Simulation summary

BLYP gives S substituting for P in Ti4P3 (I-43d) (1 in 12) (remark: doubtful: it includes the strain energy of another functional's geometry) an energy of substitution of 0.09 eV.